Computed values

Calculations on carbon replacing selenium in alpha-GeSe (1/16 substitution) with RS-DDH yield a calculated widest gap near the Fermi level of 1.125 eV and a calculated gap between filled and empty levels of 1.125 eV. As measured, undoped GeSe (orthorhombic distorted rocksalt, Pnma) has a band gap of 1.1 eV.
With PBEsol, we obtain for chlorine replacing oxygen (site 1 of 3) in CuBa<sub>2</sub>Si<sub>2</sub>O<sub>7</sub> (P-42<sub>1</sub>m) (1/28 substitution) a substitution energy of 3.44 eV.
With r2SCAN+D3(BJ), we obtain for a 2D slab of PtSnTi<sub>2</sub>Se<sub>8</sub> (C2/m) (1 ML) an energy of formation of -0.72 eV per atom.
Calculations on tetragonal SrHfO3 (I4/mcm) with HSE06 yield a lattice constant a of 5.731 Å, a lattice constant c of 8.254 Å, a density of 7.697 g/cm³, a mean distance to the nearest neighbour of 2.176 Å and a mean distance from Hf to its 6 nearest neighbours of 2.066 Å. Experiment gives SrHfO3 (perovskite) a density of 7.74 g/cm³ (from unit-cell volume).
Calculations on a neutral nickel vacancy defect (14-fold site) in Ni<sub>6</sub>SrP<sub>2</sub> (P4/mmm) (supercell size: 36 atoms) with r2SCAN+rVV10 yield a density of states within about 0.4 eV of the Fermi level of 0.887 states/eV per atom, a spin polarisation near the Fermi level of -28.22 % and a largest spin moment on one atom of 0.812 μB.
Calculations on a (001)-oriented surface of Pd<sub>2</sub>Pt<sub>8</sub>Rh (C2/m) (t<sub>film</sub> = 17.8 Å) with HSE06 yield a density of states within about 0.2 eV of the Fermi level of 1.208 states/eV per atom.
With HSEsol, we obtain for Pd substituting for Rh in NbRhNi2 (Pmmn) (1 in 8) a density of states within about 0.4 eV of the Fermi level of 0.376 states/eV per atom.
Calculations on HgCu<sub>2</sub>GeS<sub>4</sub> (Fmm2) with PBEsol yield a calculated band gap of 0.00 eV. Experimentally, HgCu2GeS4 (high-temperature orthorhombic, Pmn21) has a band gap of 1.6 eV.